With rev-vdW-DF2, we obtain for the band of the O-H stretch of weakly hydrogen-bonded OH bonded to Si (one mode per cell) at the reacting site before the step Hf-O-H* + ZnEt2 → Hf-O-ZnEt* + C2H6 (earlier: HfCl4 binds at O-H and loses Cl as HCl, then H2O replaces the grafted group's Cl with OH, releasing HCl (three times)) on Q³ α-cristobalite SiO2(101) surface (4.9 SiOH nm⁻²) (1.6 nm² surface cell) (remark: such values missed their lab check in r2SCAN+rVV10) a ν̃_harm of 3637 cm^-1.